First-principles data

tetragonal BeNaAsO₄ (001) [I4̄]
functional: DFT-r2SCAN
surface energy: 0.97 J/m2

Fe2O(NO3)4 [C2], (20-1) surface
functional: r2SCAN+U+rVV10
surface energy: 0.24 J/m2

Sr2Si3O8 [P21], (20-1) surface
functional: DFT-r2SCAN
surface energy: 0.93 J/m2

rutile HfO2 [P42/mnm], (100) surface
functional: DFT-r2SCAN
surface energy: 1.49 J/m2

ScCu4Au [F-43m], (210) surface
functional: DFT-r2SCAN
surface energy: 1.75 J/m2

Ba2SrUO6 [Fm-3m], (210) surface
functional: DFT-r2SCAN
surface energy: 0.76 J/m2

Li4Hg29Mn2Se32 [Cmm2], (001) surface
functional: r2SCAN+rVV10
surface energy: 0.35 J/m2

orthorhombic BeZnTe₂ (110) [Pmc2₁]
functional: DFT-r2SCAN
surface energy: 0.31 J/m2

monoclinic CsC₆O₃NH₄ (110) [P2₁/c]
functional: DFT-r2SCAN
remark: perhaps lowered by a distortion
surface energy: 0.17 J/m2

tetragonal AlTiRh₂ (100) [I4/mmm]
functional: DFT-r2SCAN
surface energy: 2.33 J/m2

pyrochlore Y2Ti2O7 [Fd-3m], (110) surface
functional: DFT-r2SCAN
surface energy: 1.11 J/m2

BaO [P63/mmc], (0001) surface
functional: DFT-r2SCAN
surface energy: 0.33 J/m2

orthorhombic Al₂ScLuO₆ (210) [Pmc2₁]
functional: DFT-r2SCAN
surface energy: 1.88 J/m2

Ca2MgMoO6 [P21/c], (112) surface
functional: DFT-PBEsol
surface energy: 1.09 J/m2

MoTeO6 [R-3], (10-10) surface
functional: DFT-r2SCAN
surface energy: 0.78 J/m2

SrLa2Al3O9 [P-3m1], (20-21) surface
functional: DFT-r2SCAN
surface energy: 1.43 J/m2